First-principles data

Calculations on Ir substituting for Zr (8-fold site) in D88 Si3Zr5 (1/20 substitution) with DFT (r2SCAN) yield a DOS within ~0.4 eV of EF of 0.553 states/eV per atom.

Calculations on Al8MoNiTaTi in P3m1 with optB88-vdW yield a DOS within ~0.4 eV of EF of 0.432 states/eV per atom.

Calculations on Ag substituting for Ir in Ca2Ir2GaAl in C2/c (1 in 8) with optB88-vdW yield a DOS within ~0.4 eV of EF of 0.451 states/eV per atom.

With DFT (PBEsol), we obtain for neutral N in an interstitial position in VB (vanadium boride) in Pnma (32 atoms per supercell) a DOS within ~0.4 eV of EF of 0.353 states/eV per atom.

Calculations on Nb substituting for vanadium (site 1 of 3) in V5Al intermetallic in C2/m (1/20 substitution) with hybrid DFT (HSE06) yield a DOS within ~0.4 eV of EF of 0.610 states/eV per atom.

With DFT (r2SCAN), we obtain for Ta substituting for Sc in Sc2ZrCo3 intermetallic in P4/mmm (1/8 substitution) a DOS within ~0.4 eV of EF of 0.416 states/eV per atom, a spin polarization ratio near the Fermi energy of 47.85 % and a maximum spin magnetic moment on a single atom of 1.310 μB.

With r2SCAN+SOC, we obtain for a neutral missing Pt atom (site 3 of 3) in Pt3In intermetallic in C2/m (32 atoms per supercell) a DOS within ~0.4 eV of EF of 0.564 states/eV per atom.

With DFT (PBEsol), we obtain for W substituting for Hf in ordered Hf0.5Zr0.25Ti0.25N in R-3m (1/8 substitution) a DOS within ~0.4 eV of EF of 0.347 states/eV per atom.

With TASK, we obtain for F substituting for O in anti-ThCr2Si2-type BiGd2O2 (doped with 25% fluorine) a DOS within ~0.4 eV of EF of 0.171 states/eV per atom, a spin polarization ratio near the Fermi energy of -2.89 %, a net spin magnetisation per cell of 28 μB and a maximum spin magnetic moment on a single atom of 6.754 μB.

Calculations on Sb substituting for Bi in Sc2PBi in P63/mmc (1 in 8) with r2SCAN+rVV10 yield a DOS within ~0.4 eV of EF of 0.414 states/eV per atom.

Calculations on a neutral In vacancy (next to 1 Ga, 4 In and 7 Mg) in Mg4In5Ga in P-1 (30-atom cell) with rMS-RPBEl yield a DOS within ~0.4 eV of EF of 0.388 states/eV per atom.

With r2SCAN+rVV10, we obtain for MnFeCo2As2 (manganese iron cobalt arsenide) in Pmc2_1 a DOS within ~0.4 eV of EF of 0.531 states/eV per atom, a spin polarization ratio near the Fermi energy of -1.30 % and a maximum spin magnetic moment on a single atom of 3.733 μB.

With r2SCAN+SOC, we obtain for Y2Sc2O (yttrium scandium oxide) in P4/mmm a DOS within ~0.4 eV of EF of 1.054 states/eV per atom.

Calculations on La2Ru3Fe in R-3m with DFT (PBEsol) yield a DOS within ~0.4 eV of EF of 1.170 states/eV per atom, a spin polarization ratio near the Fermi energy of -19.54 % and a maximum spin magnetic moment on a single atom of 2.376 μB.

Calculations on Ag substituting for Au in Au in Fm-3m (6.25% Ag) with SCAN+rVV10 yield a DOS within ~0.4 eV of EF of 0.273 states/eV per atom.

With r2SCAN+SOC, we obtain for LaMo23Ir8 intermetallic in I-4m2 (remark: doubtful: the cell's symmetry or starting geometry may have kept it from a lower structure) a DOS within ~0.4 eV of EF of 1.053 states/eV per atom.

Calculations on BFe6GeSi in P-6 with PBEsol+SOC yield a DOS within ~0.4 eV of EF of 0.691 states/eV per atom, a maximum spin magnetic moment on a single atom of 2.196 μB and a largest orbital moment magnitude on any atom of 0.051 μB.

Calculations on CoGeSc2Si in C2/m with HISS yield a DOS within ~0.4 eV of EF of 0.389 states/eV per atom.

Calculations on a neutral missing In atom in ordered InTe0.5Se0.5 in R-3m (28 atoms per supercell) with DFT (r2SCAN) yield a DOS within ~0.4 eV of EF of 0.395 states/eV per atom.

Calculations on Ba2Ca4AlPb in P-1 with r2SCAN+rVV10 yield a DOS within ~0.4 eV of EF of 0.718 states/eV per atom.

With BLYP, we obtain for BiCs2K2O12Ta3 in Fmmm a DOS within ~0.4 eV of EF of 0.337 states/eV per atom.

Calculations on Si substituting for Ge in Hf4GeC2Bi in P-6m2 (1 in 4) with HISS yield a DOS within ~0.4 eV of EF of 0.335 states/eV per atom.

With r2SCAN+SOC, we obtain for a neutral missing Cu atom in MgSc4Ir2Cu intermetallic in R-3m (32 atoms per supercell) a DOS within ~0.4 eV of EF of 0.615 states/eV per atom.

With DFT (r2SCAN), we obtain for a neutral missing Zn atom in Ca2Rh3Zn intermetallic in R-3m (24 atoms per supercell) a DOS within ~0.4 eV of EF of 0.896 states/eV per atom.

With r2SCAN+SOC, we obtain for Zn substituting for Ge in Sr2Ir2GaGe in P4mm (1 in 4) a DOS within ~0.4 eV of EF of 0.405 states/eV per atom.

Calculations on B substituting for S (6-fold site) in V3S4 in P63/m (1 in 16) with rev-vdW-DF2 yield a DOS within ~0.4 eV of EF of 0.591 states/eV per atom.

With DFT (PBEsol), we obtain for a neutral Ti-on-W antisite in Ti2W intermetallic in I4/mmm (27 atoms per supercell) a DOS within ~0.4 eV of EF of 1.526 states/eV per atom.

Calculations on a neutral Al-on-Ga antisite in CuGa4AlO8 (copper gallium aluminum oxide) in F-43m (28 atoms per supercell) with DFT (r2SCAN) yield a DOS within ~0.4 eV of EF of 0.476 states/eV per atom.

With DFT (r2SCAN), we obtain for a neutral missing Ga atom in SrAg3Ga intermetallic in I4mm (25 atoms per supercell) a DOS within ~0.4 eV of EF of 0.372 states/eV per atom.

Calculations on Cu substituting for Pt in BaPtGe3 (barium platinum germanide) in I4mm (1/5 substitution) with r2SCAN+rVV10 yield a DOS within ~0.4 eV of EF of 0.315 states/eV per atom.

Calculations on Mn substituting for Cr in La2CrAl3 intermetallic in P6_3/mmc (1/6 substitution) with DFT (r2SCAN) yield a DOS within ~0.4 eV of EF of 0.590 states/eV per atom, a spin polarization ratio near the Fermi energy of 7.87 %, a net spin magnetisation per cell of 20.14 μB and a maximum spin magnetic moment on a single atom of 4.040 μB.

With optB86b-vdW, we obtain for Co substituting for Fe in RuFeP2 (ruthenium iron phosphide) in Pmc2_1 (1/8 substitution) a DOS within ~0.4 eV of EF of 0.495 states/eV per atom, a net spin magnetisation per cell of 0.005 μB and a maximum spin magnetic moment on a single atom of 0.003 μB.